formula; symmetry; system; functional; density of states N(E) averaged over approximately E_F ± 0.2 eV [states/eV per atom]; Fermi-surface average of v_F [10⁵ m/s]
NbSe2; No. 166; -; r²SCAN+rVV10; 0.561; 4.953
LiInOTe; No. 25; -0.8% biaxial strain parallel to (001); PBEsol+D3; 0.229; 4.870